DFT results

P2 S6 Sn2 in R-3, #148 was studied in optB86b-vdW, where its formation enthalpy equals -0.4 eV/atom.
Se1 Tl1 in R-3m, #166 was studied in r2SCAN+rVV10, where its formation enthalpy equals -0.2 eV/atom. Measurements on Se1 Tl1 (I4/mcm) find a formation enthalpy of -61.3 kJ/mol (298 K).
Within r2SCAN meta-GGA, Na6 Nb3 O28 P6 Sb1 in P1, #1 is found to have a formation enthalpy of -2.4 eV/atom.
Within DFT (PBE), Co1 Ta1 in Pmma, #51 is found to have a formation enthalpy of -0.1 eV/atom.
Cs3Sb2I6Br3 in R3m was studied in r2SCAN+rVV10, where its formation enthalpy equals -1.1 eV/atom.
Within BEEF-vdW, Cd2 Sn1 Yb1 in P4/mmm, #123 is found to have a formation enthalpy of -0.3 eV/atom.
clinoenstatite-type MgGeO3 was studied in r2SCAN+rVV10, where its formation enthalpy equals -2.4 eV/atom. Measurements on MgGeO3 (phase not stated) find a formation enthalpy of -1208.3 kJ/mol, or -2.5046 eV/atom (298 K).
Within r2SCAN meta-GGA, CuZnP in P63mc is found to have a formation enthalpy of -0.2 eV/atom.
Within r2SCAN meta-GGA, Ir1 Mg1 Sb1 in F-43m, #216 is found to have a formation enthalpy of -0.5 eV/atom.
Within HSE06+D3, Ba1 Ge2 K2 O12 Te2 in P-3, #147 is found to have a formation enthalpy of -1.7 eV/atom.
Ga3 Ge1 Mo1 in R-3m, #166 was studied in r2SCAN meta-GGA, where its formation enthalpy equals -0.1 eV/atom.
Ba1 P1 Sn1 in P4/nmm, #129 was studied in r2SCAN meta-GGA, where its formation enthalpy equals -0.9 eV/atom.
Within HSE06 hybrid DFT, InAl(BO3)2 in R-3 is found to have a formation enthalpy of -2.5 eV/atom.
Cl4 Ge1 I2 Pb2 in I4/mmm, #139 was studied in r2SCAN+rVV10, where its formation enthalpy equals -1.0 eV/atom.
Within r2SCAN meta-GGA, La4O4SeS in P-3m1 is found to have a formation enthalpy of -3.4 eV/atom.
Bi1 Sb1 in R-3m, #166 was studied in r2SCAN+rVV10, where its formation enthalpy equals 0.0 eV/atom.